DFT results

Within Meep, on PBEsol with the gap of HSE06, ZnTiN₂ [P3m1, #156] (gap: HSE06, wavelength: 248, period: 100, width: 30, height: 150) is found to have an extinction ratio of the wire-grid polariser at a wavelength of 248 nm of 44.5 dB and a WGP transmittance at 248 nm of 40 %.
Within r2SCAN+U, KNiO₂ [C2/m, #12] is found to have a volume per atom of 11.8 Å3/atom.
Within r²SCAN, TlAgGeTe₃ [P4/mcc, #124] is found to have a calculated band gap Eg of 0.57 eV.
Within r²SCAN, YIrO₅ [C2/c, #15] is found to have a volume per atom of 13.9 Å3/atom.
Within r2SCAN+rVV10, the (001) TlNbSe₃ surface [Pnma, #62] is found to have an E_surf of 0.28 J/m^2.
BaNi2Ge [P63/mmc] was studied in r²SCAN, where its magnetic moment per atom equals 0.00 μB per atom.
Within r²SCAN, CaTi₂O₅ [Cmcm, #63] (remark: without LO-TO splitting) is found to have a highest-frequency Γ mode without LO–TO splitting of 746 cm-1.
the (10-10) Ti₇Al surface [P-6m2, #187] was studied in r²SCAN, where its E_surf equals 2.09 J/m^2.
scheelite-type NaReO₄ was studied in r2SCANh, where its magnetic moment per atom equals 0.00 μB per atom.
The (2-1-12) surface of Al2Ti2SnSi2O13 [P312] was studied in r²SCAN, where its E_surf equals 1.49 J/m^2.
Within r²SCAN, CdTi2O5 [Cmcm] is found to have a calculated band gap Eg of 3.04 eV.
Within vdW-DF3-opt2, HgTc₂O₈ [P-3, #147] is found to have a magnetic moment per atom of 0.00 μB per atom.